Simulation summary

With RPBE//rev-vdW-DF2, we obtain for the reaction Mo(N(CH3)2)2(NH2)* + H* → Mo(N(CH3)2)(NH2)* + HN(CH3)2* on Mo/N-terminated β-Mo2N(001) (remark: the saddle is only one stage's, and another may be higher; DFT didn't follow the whole path) an E_a relative to separately adsorbed reactants of 1.54 eV.

Calculations on the initial uptake of MoCl5 after the inhibitor 3-hexyne (100 Pa; a layer with a one-molecule gap in each cell wherever it stays) on bare Mo(110) versus hydroxylated monoclinic ZrO2(-111), with 4.5 bridging OH per nm² (precursor at 10 Pa) with transition-state theory on optB88-vdW//r²SCAN+rVV10 (no better than guessing on published processes) (remark: r2SCAN+rVV10 missed its lab check on sticking probabilities; first steps on ideal surfaces, not a film's selectivity; this approach missed its lab check on selectivity; uptake on Mo(110) may be too high; uptake on ZrO2 is rough) yield a log10(R_Mo(110)/R_ZrO2) for uptake at 250 °C of 0.0, a log10(R_Mo(110)/R_ZrO2) for uptake at 400 °C of 0.0 and a log10(R_Mo(110)/R_ZrO2) for uptake at 550 °C of 0.0.

With HSE06 ΔSCF on r²SCAN+rVV10 geometries, we obtain for a surface Hf atom (bonded to 5 O, and to S of the adsorbate; 0.8 Å below the adsorbate-free surface's top heavy atom) beside reacted EtSH (split into C2H5S (on Hf) and H (on O)) on bare monoclinic-phase HfO2 (001) substrate (coverage 0.95 per nm²) (remark: its lab check passed, but had no case like this; the surface is metastable, as it has a lower form; its calibration, in a metal, may not carry over; other products may be lower; less sure for a transition metal in a compound) a Hf 4f7/2 core-electron binding energy (CEBE) from the adsorbate-free substrate's vacuum level on a scale anchored to one measured line of 21.93 eV.

Calculations on AlMe3 adsorbed on bare Ge(111), with adatoms and rest atoms (2×2) (coverage 0.60 per nm², intact) with rev-vdW-DF2//r²SCAN+rVV10 (remark: the same calculation in r2SCAN+rVV10 missed its lab check; at best metastable, as a reacted form is lower in r2SCAN+rVV10) yield an E_ads (vs. ½ Al2Me6) of -0.36 eV.

Calculations on an isolated neutral V–Bi atom pair (lowest electronic state found, relative to the separate atoms) with scalar-relativistic PBE0 (remark: not checked against measurements; lacks spin-orbit coupling, which matters here) yield a two-body interaction energy at 1 Å separation of 198.4 eV, a two-body interaction energy at 1.1 Å separation of 133.3 eV, a two-body interaction energy at 1.2 Å separation of 90.02 eV, a two-body interaction energy at 1.3 Å separation of 59.78 eV, a two-body interaction energy at 1.4 Å separation of 39.83 eV and a two-body interaction energy at 1.5 Å separation of 26.13 eV.

Calculations on an isolated neutral Zn–Y atom pair (lowest electronic state found, relative to the separate atoms) with scalar-relativistic Hartree-Fock (remark: not checked against measurements) yield a two-body interaction energy at 1.2 Å separation of 58.20 eV, a two-body interaction energy at 1.3 Å separation of 39.94 eV, a two-body interaction energy at 1.4 Å separation of 27.81 eV, a two-body interaction energy at 1.5 Å separation of 19.71 eV, a two-body interaction energy at 1.6 Å separation of 14.21 eV and a two-body interaction energy at 1.8 Å separation of 7.649 eV.

With scalar-relativistic Hartree-Fock, we obtain for an isolated neutral Cl–Ar atom pair (lowest electronic state found, relative to the separate atoms) (remark: not checked against measurements) a two-body interaction energy at 0.15 Å separation of 10772.8 eV, a two-body interaction energy at 0.2 Å separation of 6189.5 eV, a two-body interaction energy at 0.25 Å separation of 3936.6 eV, a two-body interaction energy at 0.3 Å separation of 2731.2 eV, a two-body interaction energy at 0.35 Å separation of 1903.6 eV and a two-body interaction energy at 0.4 Å separation of 1350.9 eV.

With r²SCAN+rVV10, we obtain for an N atom (bonded to 2 H and N, and to Si of the surface) of intact adsorbed N2H4 on bare Si(100), with buckled dimers (p(2×2)) (coverage 0.85 per nm²) (remark: at best metastable, as a reacted form is lower) an interatomic distance between bonded N and H atoms of 1.02 Å, a N–N bond length of 1.46 Å, a d(N–Si_surf) of 1.94 Å and a vertical distance above the highest heavy atom of the adsorbate-free surface of 1.3 Å.

With optB88-vdW//r²SCAN+rVV10, we obtain for the reaction [C2H3O2]* + MoCl5 → Cl* + [C2H3O2]MoCl4* at a full inhibitor layer of acetic acid (bound by AcOH + OH* → C2H3O2* + H2O; 5.7 per nm²), less one molecule per cell, on wz-CoO(0001) with 5.7 bridging OH nm⁻², as a model of the native oxide on cobalt (1.40 nm² cell) (remark: not checked against measurements; other bonds change too; this method nearly closes the oxide's gap) a ΔE_r for forming the adsorbed products from the non-interacting reactants of -0.98 eV.

With harmonic transition-state theory on optB88-vdW//rev-vdW-DF2, we obtain for the reaction Ru(EtCp)2* + H* → Ru(EtCp)* + EtCpH* on Al-terminated RuAl(100) (EtCpH: 1-ethylcyclopentadiene) (remark: the same calculation in rev-vdW-DF2 missed its lab check on barriers; only an estimate, as no saddle converged) a 200 °C forward rate constant per site at unit coverages, log10(k/s⁻¹) of -10.6, a 300 °C forward rate constant per site at unit coverages, log10(k/s⁻¹) of -6.6, a 400 °C forward rate constant per site at unit coverages, log10(k/s⁻¹) of -3.8 and a lg(k_rev/s⁻¹) at 300 °C, site-normalised, unit coverages of -21.8.

Calculations on a surface Ir atom (bonded to 9 Ir, and to Co of the adsorbate; level with the adsorbate-free surface's top heavy atom) beside the adsorbed product of the step CoCp(CO)2 → Co(C5H5)(CO)* + CO* on bare Ir(111) slab (coverage 0.98 per nm²) with PBEsol ΔSCF on r²SCAN+rVV10 geometries (remark: its lab check passed, but had no case like this; the product may have lower forms) yield an Ir 4f7/2 binding energy (referenced to the Fermi level, calibrated to one measured line) of 60.55 eV and a XPS chemical shift of Ir 4f7/2 from the substrate component of -0.26 eV.

Calculations on the gas-phase reaction [ZnCl(OtBu)]2 → 2 ZnCl(OtBu) with a collision-limit estimate on ωB97M(2)//PBE0-D3(BJ) (remark: not checked against measurements) yield a log10 of an upper bound on the high-pressure rate constant in s⁻¹ at 200 °C of -2.8, a log10 of an upper bound on the high-pressure rate constant in s⁻¹ at 300 °C of 1.1 and a log10 of an upper bound on the high-pressure rate constant in s⁻¹ at 400 °C of 3.8.

Calculations on the homogeneous gas-phase silylation step CuI + SiH4 → Cu(SiH3) + HI with ωB97M-V//ωB97X-D3(BJ) (remark: not checked against measurements; the saddle lies below the separated products) yield a ΔH‡ (298 K, singlet path, vs. separated reactants) of 92.6 kJ/mol.

With r²SCAN+rVV10, we obtain for a C atom (bonded to 3 H and Al; one of 2 alike) of intact adsorbed AlMe2(OiPr) on pristine CoSi2(111) terminated by a complete Si–Co–Si triple layer (coverage 0.91 per nm²) (remark: at best metastable, as a reacted form is lower) a shortest C-H bond distance of 1.09 Å, a longest C–H bond of 1.10 Å, an interatomic distance between bonded C and Al atoms of 1.98 Å and a vertical distance above the highest heavy atom of the adsorbate-free surface of 3.0 Å.

Calculations on the aqueous conversion of C7H5NO4 (singlet, protonated at carboxyl O ×2) to C7H5NO4 (singlet, protonated at carboxyl O and ring N) (ligand, in any protonation state: dipicolinate) with LC-ωPBE-D3(BJ)/SMD//B3LYP-D4 with no outer waters (remark: not checked against measurements) yield a standard Gibbs free energy change at 25 °C of 10.7 kJ/mol.

Calculations on a Zn atom (bonded to 4 O; 3.74 Å from the defect) at interstitial H (charge -1; as a hydroxyl; nearest metals In at 2.6 Å, In at 2.6 Å, In at 3.2 Å, Ga at 3.3 Å and Zn at 3.7 Å) in amorphous indium gallium zinc oxide with an atomic ratio of In:Ga:Zn = 3:1:1 with HSE06 on r²SCAN geometries (remark: such values missed their lab check; a learned potential made the glass; metals trap two of the electrons, and in HSE06 such forms are almost never as stable as charge +1) yield a ⁶⁷Zn quadrupole coupling C_Q (eQV_zz/h) of 33.3 MHz.